Formula, Symmetry, Case, Method, Calculated band gap E_g [eV]
L10 NiFe, P4/mmm, +1% biaxial strain in the (001) plane, DFT (PBEsol), 0.00
O4 Sr1 Ta1 Zn1, I4mm, -, r2SCAN meta-GGA, 0.00
Cd1 Mg1 S2, R3m, +0.5% biaxial strain in the (0001) plane, GLLB-SC, 3.49
As3 Ga2 In3 P2, R3m, -, r2SCAN meta-GGA, 0.33